Calculations on MgCd2BeSSe3 [Pm] with PET-OMAD-S (machine-learned potential) yield a volume of 23.7 Å³ per atom.
With r²SCAN+D3(BJ)-ATM, we obtain for Al5P2As2Sb [R3m] a volume of 22.9 Å³ per atom.